optPBE-vdW gives a hexagonal Y6RuGa2(10-10) slab (P-62m, #189) (13.4 Å thick film) a density of states within about 0.2 eV of the Fermi level of 1.210 states/eV per atom.